An O atom (bonded to 1 In and 2 Ga; 3.72 Å from the defect) at an O vacancy (charge +2; the missing O was bonded to 1 In, 1 Ga and 1 Zn; nearest metals Zn at 2.3 Å, In at 3.3 Å, Ga at 3.3 Å and In at 3.6 Å) in reduced-density amorphous InGaZnO₄ (ρ = 4.75 g cm⁻³) was studied in DFT (r2SCAN) (remark: not checked against measurements; a learned potential made the glass; without the cell's charged background, about 0.2 eV higher per unit of positive charge; with the core hole its sign may differ), where its O 1s binding energy shift in the initial-state approximation, relative to the O mean in the pristine film equals -0.32 eV and its O 1s binding energy shift without final-state effects, relative to the same atom in the absence of the defect equals -0.40 eV.
An O atom (bonded to 2 In, 1 Ga and 1 Zn; 3.60 Å from the defect) at an O vacancy (charge 0; the missing O was bonded to 1 In, 1 Ga and 2 Zn; nearest metals Ga at 1.8 Å, Zn at 1.9 Å, Zn at 2.4 Å, In at 2.5 Å and In at 3.4 Å) in amorphous mixed oxide of indium, gallium and zinc in the atomic proportions 3:1:2 was studied in DFT (r2SCAN) (remark: not checked against measurements; a learned potential made the glass; with the core hole its sign may differ), where its O 1s binding energy shift in the initial-state approximation, relative to the O mean in the pristine film equals -0.28 eV and its O 1s binding energy shift without final-state effects, relative to the same atom in the absence of the defect equals 0.04 eV.
An O atom (bonded to 3 In and 1 Zn; 3.10 Å from the defect) at an O vacancy (charge +2; the missing O was bonded to 2 In, 1 Ga and 1 Zn; nearest metals In at 2.0 Å, Zn at 2.3 Å, Ga at 2.3 Å, In at 2.7 Å and In at 3.4 Å) in amorphous mixed oxide of indium, gallium and zinc in the atomic proportions 4:2:3 was studied in DFT (r2SCAN) (remark: not checked against measurements; a learned potential made the glass; the structure isn't a minimum in HSE06; without the cell's charged background, about 0.2 eV higher per unit of positive charge; with the core hole its sign may differ), where its O 1s binding energy shift in the initial-state approximation, relative to the O mean in the pristine film equals 0.50 eV and its O 1s binding energy shift without final-state effects, relative to the same atom in the absence of the defect equals -0.01 eV.